Crystal	Space group	Functional	Formation energy per atom [eV/atom]
Tl2AcScTe4	P2/m	r²SCAN+rVV10	-1.16
tetragonal Ag3IrSc4	P4/mmm	DFT-r2SCAN	-0.48
monoclinic LiCs2Cl3	C2/c	r²SCAN+rVV10	-2.26
ZnGa8	I4/mmm	DFT-r2SCAN	0.15
CuSn2SeS3	R-3m	DFT-r2SCAN	-0.41
tetragonal PbRb2I2F2	I4/mmm	r²SCAN+rVV10	-2.04
orthorhombic Fe4Ti3Si4	Immm	DFT-r2SCAN	-0.51
hexagonal Ag3Mg2La3	P6_3/mcm	DFT-r2SCAN	-0.24